{"formula": "SrGa4O7", "sg": "C2/c", "xc": "revTPSS", "remark": "doubtful: it includes the strain energy of another functional's geometry", "E_form [eV atom⁻¹]": -2.1}
{"formula": "AgCd2AlS4", "sg": "Ama2", "xc": "PET-OMat-S (machine-learned potential)", "E_form [eV atom⁻¹]": -0.7}
{"formula": "TiNbNi2Zn2", "sg": "P-3m1", "xc": "PBEsol", "E_form [eV atom⁻¹]": -0.3}
{"formula": "Zr2ZnAl", "sg": "Amm2", "xc": "PBEsol", "E_form [eV atom⁻¹]": -0.3}